Simulation summary

zinc-blende ZnS (space group F-43m), (110) surface plane, slab thickness = 7.6 Å | PBE0@PBE | computed direct gap E_g,dir 4.373 eV [experimental value: bulk ZnS (cubic, F-43m): band gap = 3.67 eV (298 K)]
monoclinic GeSi2N4 (space group Pm), V_N^{0} (site 4 of 8), 28-atom supercell | PBEsol (remark: doubtful) | net spin magnetisation per cell 0.457 μB | largest local spin magnetic moment μ_spin 0.066 μB
L12 MnPt3 (space group Pm-3m) | PBE | N(E) within ~0.2 eV of E_F 0.783 states/eV per atom | spin polarisation in the vicinity of the Fermi level 30.52 % | largest local spin magnetic moment μ_spin 3.669 μB [experimental value: ordered moment = 3.6 μB (Cu3Au type, for Mn, 77 K, atomically ordered)]
hexagonal PdPtSi (space group P-62m) | PBEsol | formation energy per atom -0.8 eV per atom
In4Al3GaP8 (space group P3m1) | PBEsol | density ρ 3.918 g/cm³ | average nearest-neighbor distance 2.413 Å | a-axis length 8.002 Å | c 6.555 Å | mean bond length at the Ga site for 4-fold coordination 2.374 Å | mean bond length at the Al site for 4-fold coordination 2.396 Å
TiSnS3Te (space group P3m1), P substituting for S (site 3 of 3), under -0.5% of biaxial strain in the (0001) plane (on the ordered crystal's own axes), 16.7% P | PBE+D3(BJ) | a-axis length 3.588 Å | c 11.95 Å | average distance from the dopant site to its 3 nearest neighbors 2.653 Å | relative change in mean atomic volume -0.134 %
YAl3In2N6 (space group P3m1), O substituting for N (site 1 of 6), 1 in 24 | HSEsol (remark: doubtful) | net spin magnetisation per cell 0.500 μB | largest local spin magnetic moment μ_spin 0.033 μB
trigonal GaIn2Sb3 (space group P3m1), In_Ga^{0}, 24-atom simulation cell, with respect to the elemental phases | optB88-vdW (remark: doubtful: it includes the strain energy of another functional's geometry) | formation energy E_f 0.2 eV
Ge2STe (space group Cm) | PBEsol | computed E_g 0.6 eV
ferroelectric NaNO2, (010) surface plane, slab thickness = 10.8 Å | PBEsol | surface energy σ 0.3 J/m²
cubic Pb3SnS4 (space group Pm-3m) | PBEsol | volume 25 Å^3/atom
orthorhombic Sn2ZrHfPb4O12 (space group Amm2) | PBE | density ρ 8.749 g/cm³ | average nearest-neighbor distance 2.150 Å | a-axis length 8.256 Å | lattice parameter b 8.309 Å | c 8.455 Å | mean bond length at the Zr site for 6-fold coordination 2.110 Å
IrO2, (100) thin film, around 11 Å in thickness | PBE | a-axis length 3.189 Å | lattice parameter b 4.541 Å | average nearest-neighbor distance 1.976 Å | thickness excluding van der Waals radii 11.06 Å
PbF2 (space group Immm), Ga substituting for Pb, under +1.6% of biaxial strain in the (110) plane, 1 in 8 | r2SCAN | largest local spin magnetic moment μ_spin 0.443 μB
tetragonal TiNbSrBaO6 (space group P4/nmm) | MACE-MPA-0 (machine-learned potential) | Hill-averaged shear modulus G_H 88.74 GPa | aggregate Young's modulus Y (VRH) 225.5 GPa | stiffness matrix element C11 282.4 GPa | stiffness matrix element C12 116.3 GPa | stiffness matrix element C13 96.96 GPa | stiffness matrix element C33 290.0 GPa
trigonal NbW2VS8 (space group P3m1), S_W^{0} (site 2 of 2), 36-atom supercell | PBE+D3(BJ) | N(E) within ~0.4 eV of E_F 0.379 states/eV per atom | spin polarisation in the vicinity of the Fermi level -9.32 % | net spin magnetisation per cell 2.454 μB | largest local spin magnetic moment μ_spin 0.768 μB